Ba5S6Sr in C2/m, No. 12; DFT (r2SCAN); harmonic average of the effective mass of holes over crystal directions 0.619 m_0